Simulation summary

Task: estimate the ωB97M-V/SMD//B3LYP-D4 result for aqueous-phase acidic Si–F hydrolysis with H3O⁺ in a Si(SiH3)3–F cluster representing silicon after halogen etching (4 additional explicit H₂O, etchant at 1 mol L⁻¹, associative reaction path) (remark: this method missed its lab check; in ωB97M-V/SMD it lies below a neighboring minimum, so is no barrier from that side; probably too high, as the hydronium must stay beside the bond).
Answer: G(TS2) − G(separated reactants) for Si–F bond breaking with H transfer at 25 °C 63.7 kJ mol⁻¹

Task: estimate the r²SCAN-D4/SMD//B3LYP-D4 result for the aqueous oxidation of the Si-H bond of SiH(NH2)2-H (a cluster model of hydrogen-rich nitride or polysilazane) by H2O2 (3 further explicit waters, etchant at 1 mol/L, multistep oxidation) (remark: this method missed its lab check; in ωB97M-V/SMD it lies below a neighboring minimum, so is no barrier from that side).
Answer: G_rel of the 2nd TS (2 H transfers, T = 25 °C, zero at isolated reactants) 23.9 kJ mol⁻¹

Task: estimate the PBE0-D3(BJ)/SMD//B3LYP-D4 result for the aqueous cleavage of the Sn-O bond of Sn(CH3)2(OH)-OSn(OH)2CH3 (a cluster model of a tin-oxo resist) by F⁻ (explicit solvation by 3 further H2O, 1 mol dm⁻³ etchant, mechanism in which the metal first coordinates the new ligand) (remark: this method missed its lab check; no saddle was found, so a constrained structure stands in for it; includes the metal's uptake of water; the metal may hold too few waters; forms with a further bridge, which can be much lower, were left out).
Answer: Gibbs free energy of TS2 (Sn–O bond cleavage) relative to the separated reactants at 25 °C 31.2 kJ mol⁻¹

Task: estimate the ωB97M-V/SMD//B3LYP-D4 result for the aqueous cleavage of the Si-N bond of Si(CH3)(OH)2-NHSiH3 (a cluster model of SiCN) by H3PO4 with H3O⁺ (3 further explicit waters, etchant at 1 mol/L, its parts already together, associative path) (remark: this method missed its lab check; in ωB97M-V/SMD it lies below a neighboring minimum, so is no barrier from that side).
Answer: Gibbs free energy of TS2 (Si–N bond cleavage) relative to the separated reactants at 25 °C 11.7 kJ mol⁻¹